Computed values

With rev-vdW-DF2, we obtain for a two-dimensional structure of rhombohedral ordered InTe0.5Se0.5 in R3m (3 layers) (remark: doubtful) a CBM depth below vacuum of 4.65 eV.

Calculations on the (010) surface of orthorhombic HfTi2CN2 in Imm2 (8.7 Å film) with PBEsol yield a surface energy per unit area of 1.61 J m-2.

Calculations on the (001) surface of PdF2-type magnesium fluoride (10.0 Å film) with PBE yield an ionization potential of 8.22 eV.

With LDA, we obtain for NaLiSi4N6 in Cm a hole effective mass mh* harmonically averaged over directions of 2.292 m₀.

With PBE, we obtain for rhombohedral Ga2PdPtLi4 in R3m a D(E) averaged from about 0.4 eV below to about 0.4 eV above EF of 0.328 states/eV per atom.

Calculations on rhombohedral Cd2Sc2In2O7N in R3m (far pair) with PBE (remark: doubtful: it includes the strain energy of another functional's geometry) yield a defect–defect interaction energy (negative if attractive) of -0.122 eV.

Calculations on orthorhombic Ti2CaSrO6 in Cmcm with PBEsol yield a theoretical largest energy gap near the Fermi level of 2.079 eV and a theoretical E_LUMO − E_HOMO of 2.079 eV.

Calculations on a substitutional As impurity at the Sb site (next to 2 Ga and 2 In) in monoclinic GaIn2Sb3 in Cm (1 in 15) with PBE+D3 (remark: doubtful: it includes the strain energy of another functional's geometry) yield a substitution energy of -0.14 eV.

With WC, we obtain for Mg4ZnO5 in C2/m a conduction-band effective mass of 0.32 m₀.

With GW (G0W0 from PBE), we obtain for rhombohedral GaInO3 in R3c a theoretical energy gap of 3.09 eV. Experiment gives GaInO3 (β-Ga2O3 type, C2/m) a band gap of 3.3 eV (approximate).

Calculations on the (110) surface of cubic gallium phosphide (11.7 Å film) with PBE+D3(BJ) yield a CBM depth below vacuum of 4.18 eV. In experiments on it, the electron affinity is 3.45 eV (single crystal, (110) face, cleaved surface, approximate preliminary value, photoemission).

With PBE, we obtain for the (001) surface of monoclinic Al4GeO8 in C2/m (15.2 Å film) a CBM depth below vacuum of 4.67 eV.

With PBEsol, we obtain for Hf2Zr2C3N in R3m a D(E) averaged from about 0.4 eV below to about 0.4 eV above EF of 0.163 states/eV per atom.

With r²SCAN, we obtain for the (11-20) surface of hexagonal TiAl (titanium aluminide) in P-6m2 (10.0 Å film) a workfunction of 3.49 eV.

With SevenNet-l3i5 (machine-learned potential), we obtain for hexagonal Pb2AuCu3Zr3 in P-62m an average volume per atom of 19.2 Å^3/atom.

Calculations on the (001) surface of beta-TaNO in P21/c (5.1 Å film) with rSCAN (remark: doubtful: it includes the strain energy of another functional's geometry) yield a surface energy per unit area of 1.65 J m-2.

With HSE06, we obtain for a sheet of CeZrO2S2 in R3m (1 layer) (remark: doubtful) an ionization potential of 7.56 eV.

With r²SCAN, we obtain for trigonal Ga3Al2ScAs6 in P31m a heat of formation of -0.58 eV atom⁻¹.

With HSEsol, we obtain for the (100) surface of LaZnSbO in P4/nmm (8.4 Å film) an ionization potential of 3.37 eV.

Calculations on the (010) surface of TiSiO4 in Cmmm (9.4 Å film) with rigid-ion Morse (force field) yield a surface energy per unit area of 1.78 J m-2.

Calculations on a substitutional Sn impurity at the Bi site (3-fold site) in beta-bismuth monoiodide (1 in 12) with rev-vdW-DF2 yield a substitution energy of 0.63 eV.

With PET-OMat-S (machine-learned potential), we obtain for a neutral Os vacancy in Os in P63/mmc (under +1.5% of biaxial strain in the (0001) plane, 36-atom cell, from the pure elements) an E_f of 3.09 eV.

With LDA, we obtain for orthorhombic Ge2NBr in Pmn21 a conduction-band effective mass of 0.36 m₀.

Calculations on SnGe2S2O4 in P1 with r²SCAN yield a theoretical energy gap of 2.23 eV.

With r²SCAN, we obtain for the (11-20) surface of trigonal ordered GaP0.5Sb0.5 in P3m1 (6.1 Å film) an ionization potential of 5.24 eV.

Calculations on orthorhombic ordered VAs0.5P0.5 in Amm2 with optB88-vdW yield a theoretical energy gap of 0.00 eV.

With vdW-DF-C09, we obtain for the (110) surface of CuAu-type PtNi (7.6 Å film) (remark: doubtful: it includes the strain energy of another functional's geometry) a surface energy per unit area of 2.85 J m-2.

Calculations on the (11-20) surface of rhombohedral ZnGeAs2 (zinc germanium arsenide) in R3m (4.0 Å film) with PBE yield a CBM depth below vacuum of 4.33 eV. Experiment gives ZnGeAs2 (chalcopyrite, I-42d) an electron affinity of 4.2 eV.

With PBE, we obtain for the (100) surface of LiBGeO4 in I-4 (4.6 Å film) a mean NN distance of 1.540 Å, a film thickness t from the outermost nuclear positions of 3.881 Å and a minimum distance between any two atoms of 1.379 Å.

Calculations on a neutral Al vacancy in monoclinic CoAl (cobalt aluminide) in C2/m (36-atom cell, Al-rich) with PBEsol yield an E_f of 2.96 eV.

Calculations on triclinic Mg4Si3GeN8 in P1 with PET-MAD-S 1.6 (machine-learned potential) yield an average volume per atom of 10.9 Å^3/atom.

Calculations on a (110) film of AlN (about 9 Å thick) with r²SCAN yield a theoretical energy gap of 1.42 eV.